With DFT-HSE06, we obtain for Be2SnGeSb2As2 (space group C2) a computed bandgap of 0.51 eV.